Computed values

Formula; System; Method; Remark; E_a for desorption of the gaseous product (Arrhenius, 250 °C) [eV]; log10 of the attempt frequency for desorption of the volatile product in s⁻¹ at 250 °C; log10 of the desorption rate constant of the gaseous product in s⁻¹ at 250 °C
amorphous SiO2 with 4.1 OH per 100 Å² of surface; reaction O-H* + EtI → O-C2H5* + HI (EtI = iodoethane), surface cell area 1.45 nm², p = 10 Pa; transition-state theory on r2SCAN+rVV10; "not checked against measurements; one patch of a glass that a learned potential made; the slab has a lower form"; 0.45; 15.4; 11.0
amorphous Si3N4 with 4.3 NH2 and 4.3 NH per nm²; "reaction C5H7O2* + H2O → Hacac + OH* at a full inhibitor layer of acetylacetone (enol) (bound by Hacac + NH2* → C5H7O2* + NH3; 3.4 per nm²), 1.16 nm² cell, gas at 10 Pa"; transition-state theory on r2SCAN+rVV10; "this method missed its lab check on layers' densities and losses; its edge-sharing tetrahedra may be unusually reactive; one patch of a glass that a learned potential made; the slab has a lower form"; 0.54; 17.8; 12.6